With r2SCAN, we obtain for trigonal Sc2Pd4Sn3 in P-3m1 a width of the hyperbolic region of 0.00 eV and an average imaginary part of the interband relative permittivity (800–2500 nm) of 45. Calculations on hexagonal Y6PtIn2 in P-62m with r2SCAN yield a C11 of 88.7 GPa, a C12 of 48.7 GPa, a C13 of 43.0 GPa, a C33 of 90.5 GPa and a C44 of 40.5 GPa. With r2SCAN, we obtain for cubic Y4PtZn in F-43m a bare Drude plasma energy of 1.54 eV, a lowest volume plasmon energy Ep of 12.57 eV, a fraction of incident sunlight absorbed by an opaque specimen of 43 %, a luminous transmittance of a 10 nm thick film of 21 % and an average imaginary part of the interband relative permittivity (800–2500 nm) of 33. Calculations on TiNb2Ir3 in Cmmm with r2SCAN yield a Ti-3d N(EF) per eV per Ti atom of 1.43, a Nb-4d N(EF) per eV per Nb atom of 0.90 and an Ir-5d N(EF) per eV per Ir atom of 0.40. With r2SCAN+rVV10, we obtain for monoclinic rubidium tetrachloroaurate (RbAuCl4) in C2/c a dNN(Au–Cl) of 2.29 Å and a dNN(Rb–Cl) of 3.35 Å. Calculations on monoclinic sodium orthoborate (Na3BO3) in P2_1/c with r2SCAN yield an electric field gradient Vzz at B of 2.65 ×10²¹ V/m², a boron electric field gradient (EFG) asymmetry parameter of 0.02, a B quadrupolar coupling magnitude of 2.60 MHz and a frequency of the uppermost B NQR line of 1.30 MHz. With r2SCAN, we obtain for hexagonal La2Ru12P7 in P-6 a heat of formation of -0.79 eV/atom. With r2SCAN+U, we obtain for monoclinic CaLaV2O6 in Pm a hole effective mass mh* at 7° to the [10−1] axis of 1.8 m_0 and a hole effective mass mh* at 7° to the [101] axis of 2.4 m_0. Calculations on VPdGa2 in P4/mmm with r2SCAN yield a DOS at EF of 0.35 per eV per atom. With r2SCAN+U, we obtain for orthorhombic In2UMoO8 in Cmmm an abs(m_spin) on Mo (SOC) of 1.07 μ_B. Calculations on CsCaPuBr6 in P-31c with r2SCAN+U yield a dNN(Pu–Br) of 2.89 Å, a dNN(Ca–Br) of 2.90 Å and a dNN(Cs–Br) of 3.65 Å. With r2SCAN, we obtain for orthorhombic Sr6Ge5N2 in Pmmn a K0 of 49 GPa.